DFT results

Formula  System  Functional  Shortest Ir–C bond length [Å]  Maximum Ir–C bond length [Å]
gaseous (1,5-cyclooctadiene)(ethylcyclopentadienyl)iridium (Ir(EtCp)(cod))  Ir atom (bonded to 9 C), free molecule  r2SCAN+rVV10  2.10  2.31